At the DFT-PBEsol level, RuNiAl2 (P4/mmm) (-0.5% uniaxial strain along [100]) shows a volume per atom of 13 Å³/atom.
At the DFT-PBEsol level, GaAlP2 (R3m) ((0001) plane strained biaxially by +4.5%, remaining dimensions unchanged) (remark: without LO-TO splitting) shows a highest optical phonon frequency at Γ of 400 cm⁻¹.